| Compound | Case | Theory | Remark | Result |
|---|---|---|---|---|
| bare (100)-oriented Si0.5Ge0.5 surface reconstructed into a p(2×2) pattern of tilted dimers | Si2H6 adsorbed, 1.22 nm² cell | r²SCAN+rVV10 | not checked against measurements; one random arrangement of the alloy | molecular adsorption energy (negative if bound) -0.63 eV |
| fluorinated α-Al2O3 (0001) surface with 15.3 bridging F/nm², after uptake of 2.9 HF/nm² | reaction HF(g) → HF(surface, split or whole), 1.37 nm² cell | HSE06//r²SCAN+rVV10 | not checked against measurements; a rebuilt layer, which a real surface needn't reach | mean reaction energy (from zero up to this coverage) -0.46 eV; mean reaction energy (from 1.5 per nm² up to this coverage) -0.53 eV |
| reaction HCl* → Cl* + H* on Si-terminated tetragonal MoSi2(112) precovered with 4.8 Cl per nm² | 1.24 nm² cell | harmonic transition-state theory on optB88-vdW//rev-vdW-DF2 | the same calculation in rev-vdW-DF2 missed its lab check on clean surfaces' barriers; the surface itself rearranges; the layer rearranges into a higher form than its reference, and a lower one may exist | log10 of the forward rate constant in s⁻¹ (200 °C) 7.6; log10 of the forward rate constant in s⁻¹ (300 °C) 8.4; log10 of the forward rate constant in s⁻¹ (400 °C) 9.1; log10 of the backward rate constant in s⁻¹ (300 °C, per site at unit coverages) 0.8; log10 of the reaction probability per collision from the gas (300 °C, if the layer doesn't block it) -4.2 |
| gas-phase abstraction Ni(EtCp)2 + H → Ni(cyclo[C(CH2CH2)CHCHCHCH])(EtCp) + H2 | - | transition-state theory with Eckart tunneling on PBE0-D3(BJ)//ωB97X-D3(BJ) | not checked against measurements; spin-contaminated; part of the path wasn't followed, so the barrier may be higher | log10 of the rate constant in cm³ molecule⁻¹ s⁻¹ (100 °C, high-pressure limit) -15.0; log10 of the rate constant in cm³ molecule⁻¹ s⁻¹ (200 °C, high-pressure limit) -14.2; log10 of the rate constant in cm³ molecule⁻¹ s⁻¹ (300 °C, high-pressure limit) -13.7; log10 of the rate constant in cm³ molecule⁻¹ s⁻¹ (400 °C, high-pressure limit) -13.2 |
| OsOF4 → OsF4 + O (gas phase) | - | r²SCAN-D4//ωB97X-D3(BJ) | not checked against measurements; a ground state's spin is unsure | bond dissociation energy at 0 K 5.13 eV |
| pristine (110) facet of Ta | ordered monolayer of the phosphonic acid C4H11O3P (R-PO(OH)2 → RPO3H* + ½ H2, R = butyl), 3.72 molecules per nm², 2 per cell | rev-vdW-DF2 | not checked against measurements | reaction energy per molecule (from the uncoated surface and the gas, negative if favourable) -3.24 eV; reaction energy per area (from the uncoated surface and the gas, negative if favourable) -12.1 eV/nm²; work function of the uncoated surface 4.98 eV |
| a-In–Ga–Zn–O with cation ratio In:Ga:Zn = 10:1:1 | O atom (bonded to 4 In at 2.12 to 2.26 Å), defect-free, quenched sample 4 | LAK on r²SCAN geometries | such values missed their lab check; a learned potential made the glass | quadrupole coupling C_Q of ¹⁷O 1.36 MHz |
| polar Pca2₁ phase of Hf0.5Zr0.5O2 with 12.5 cat.% Ga and compensating vacancies on 3.12% of O sites | (111) film at 0% biaxial strain, one quasi-random Hf14Zr14Ga4O62 cell, single domain, axis 1 the long one and 3 along the polarization as counted from fluorite | DFT (LDA) | not checked against measurements | elastic constant C44 71 GPa; elastic constant C55 59 GPa; elastic constant C66 87 GPa |